According to r2SCAN+rVV10, the band of the symmetric Hf-F stretch of F bonded to two Hf (mixed with the Hf-F stretch of F bonded to Hf and Mo; one mode per cell) at the reacting site after the step MoF6 → MoF5* + F* on clean monoclinic HfO2(-111) surface (computational cell 1.3 nm² in area) (remark: not checked against measurements; other bonds also changed, which the equation doesn't show; the product may have lower forms; less sure, as it couples to atoms that were held) has an infrared intensity (per cell, field normal to the surface) of 15 km/mol.